{"formula": "La6AuIn2", "sg": "P-62m", "xc": "DFT (r2SCAN)", "net magnetic moment μ [μB/atom]": 0.11}
{"formula": "monoclinic Rh2GeAs", "sg": "P21/m", "xc": "DFT (r2SCAN)", "mean Bader charge on rhodium atoms [e]": -0.27, "mean Bader charge on germanium atoms [e]": 0.41, "mean Bader charge on arsenic atoms [e]": 0.12}
{"formula": "hexagonal Ti2Cu3Si", "sg": "P63/mmc", "xc": "DFT (r2SCAN)", "absorptive part ε_2 of the interband dielectric function averaged from 800 to 2500 nm": 41}
{"formula": "tetragonal SrCaMg", "sg": "P4/nmm", "xc": "DFT (r2SCAN)", "worst-axis ρ_0λ [×10⁻¹⁶ Ω m²]": 29.6}
{"formula": "Sr3CoPtO6", "sg": "C2/c", "xc": "hybrid DFT (HSE06)", "calculated smallest valence-to-conduction band separation at the same k-point [eV]": 4.18, "bandgap calculated with spin–orbit coupling (SOC) [eV]": 4.00}
{"formula": "monoclinic C13H9ClOS", "sg": "P21", "xc": "hybrid DFT (HSE06)", "calculated smallest valence-to-conduction band separation at the same k-point [eV]": 3.25, "bandgap calculated with spin–orbit coupling (SOC) [eV]": 2.88}
{"formula": "orthorhombic Cu2MnSiSe4", "sg": "Pmn21", "xc": "DFT (r2SCAN)", "bulk modulus B [GPa]": 67}
{"formula": "orthorhombic CaPdSn4", "sg": "Cmmm", "xc": "DFT (r2SCAN)", "unscreened Drude plasma energy [eV]": 4.98, "lowest principal unscreened plasma frequency [eV]": 3.01, "position of the lowest plasmon resonance [eV]": 12.83, "−Re(ε)/Im(ε) at a wavelength of 633 nm": 0.62, "fraction of incident sunlight absorbed by an opaque specimen [%]": 31, "T_lum (film thickness 10 nm) [%]": 23}